DFT results

At the r2SCAN level, HfZr3Se12 in Cm (+1.5% uniaxial strain along [010]) shows a calculated smallest direct gap of 1.042 eV.